At the HSE06 level, the (100) surface of SnN2Se2 in C2/m (ending in Se over N, from the bulk band edges) shows an electron affinity of 5.33 eV.

According to r2SCAN, the (001) Pr3NS3 surface in No. 62 (terminated by S over S, Pr, Pr, Pr, NS, NS, Pr, Pr, Pr, S, S, S, S and 2 Pr, from the bulk band edges) (remark: 4f levels left out) has an electron affinity of 4.11 eV.

At the HSE06 level, the (110) Ag2HgGeSeS3 surface in No. 8 (terminated by half a plane of Hg over S, from the bulk band edges) shows an electron affinity of 4.86 eV.

At the HSE06 level, the (21-34) Y6WO12 surface in No. 148 (terminated by 2 O over Y6WO8, from the bulk band edges) shows an electron affinity of 1.84 eV.

At the HSE06 level, the (010) surface of wolframite-type MnMoO4 in P2/c (ending in 2 O over Mn, from the bulk band edges) shows an electron affinity of 3.97 eV.

At the r2SCAN+rVV10 level, the (10-1) surface of Rb3SmP2S8 in P21 (ending in Rb over S, from the bulk band edges) (remark: 4f levels left out) shows an electron affinity of 1.97 eV.

At the r2SCAN+rVV10 level, the (100) SeS2 surface in No. 1 (terminated by S over 2 Se, from the bulk band edges) shows an electron affinity of 4.04 eV.

At the HSE06 level, the (110) LuYO3 surface in No. 5 (terminated by YO3 over Lu3O3, from the bulk band edges) shows an electron affinity of 0.43 eV.

According to r2SCAN, the (100) surface of SrSi2B2O8 in Pnma (ending in O (out of 3 O) over 2 B, 2 O (out of 3 O), 2 O, Sr, 2 O, 2 Si, O, O, 2 Si, 2 O, Sr, 2 O and 3 O, from the bulk band edges) has an electron affinity of 0.79 eV.

According to r2SCAN+rVV10, the (001) Pb3SI3Br surface in No. 11 (terminated by I over Pb, from the bulk band edges) has an electron affinity of 3.56 eV.

According to r2SCAN, the (110) ordered ZnSnAs0.5P1.5 surface in No. 5 (terminated by half a plane of Zn over P, from the bulk band edges) has an electron affinity of 4.16 eV.

According to HSE06, the (310) Sr2LaCu2GaO7 surface in No. 46 (terminated by Cu over Cu and Sr, from the bulk band edges) has an electron affinity of 2.89 eV.

At the r2SCAN level, the (10-17) ordered Mg0.5Cd0.5O surface in No. 166 (terminated by half a plane of O over Mg, from the bulk band edges) shows an electron affinity of 3.78 eV.

According to r2SCAN, the (111) Na2RuO3 surface in No. 15 (terminated by O over O, from the bulk band edges) has an electron affinity of 2.72 eV.

At the HSE06 level, the (0001) hexagonal Y2O3 surface in No. 164 (terminated by O over Y, from the bulk band edges) shows an electron affinity of 1.39 eV. Experiment gives Y2O3 (Ia-3) an electron affinity of 1.84 eV.

According to r2SCAN+rVV10, the (01-1) C18H10N4O4Zn surface in No. 2 (terminated by H (out of OH) over H (out of ZnCH), C, C, H, half a plane of C, N, ZnC (out of ZnCH), C, O (out of OH) and N, from the bulk band edges) has an electron affinity of 3.25 eV.

At the r2SCAN level, the (100) surface of RbBF4 in Pnma (ending in F (out of 3 F) over B, 2 F (out of 3 F) and F, from the bulk band edges) shows an electron affinity of 1.14 eV.

According to HSE06, the (110) surface of Cd7ZnTe8 in F-43m (ending in Te over Cd4Te2, from the bulk band edges) has an electron affinity of 4.11 eV.

According to r2SCAN, the (10-10) hexagonal NiSe surface in No. 194 (terminated by Se over 2 Ni, from the bulk band edges) has an electron affinity of 5.35 eV.

At the HSE06 level, the (100) NiSeO3 surface in No. 62 (terminated by 2 O over O, from the bulk band edges) shows an electron affinity of 3.90 eV.

At the HSE06 level, the (11-1) ordered GeTe0.8Se0.2 surface in No. 12 (terminated by half a plane of Ge over Te, Ge and Se, from the bulk band edges) shows an electron affinity of 3.96 eV.

At the r2SCAN level, the (211) surface of Zn4P6N12S in I-43m (ending in half a plane of N over 2 P, from the bulk band edges) shows an electron affinity of 2.23 eV.

At the r2SCAN level, the (110) BaAuSeF surface in No. 67 (terminated by half a plane of Au over BaSeF, from the bulk band edges) shows an electron affinity of 2.23 eV.

At the r2SCAN+U level, the (10-1) NaMnF4 surface in No. 14 (terminated by F over F and NaMn, from the bulk band edges) shows an electron affinity of 5.43 eV.